Simulation summary

| Compound | Space group | System | Method | Remark | Defect–dislocation binding energy at midgap E_F, q = 0 at the core and q = -1 in the bulk, positive for attraction [eV] |
|---|---|---|---|---|---|
| SiC | F-43m | Be on Si's site at the Si core of the 90° Shockley partial, Burgers vector 1/6⟨112⟩, line along ⟨110⟩, glide plane (111), core structure: glide set, with the double-period reconstruction, one defect per 12.3 Å of line | dielectric-dependent r²SCAN hybrid on r²SCAN geometries | the same calculation in r2SCAN missed its lab check in Si | 2.94 |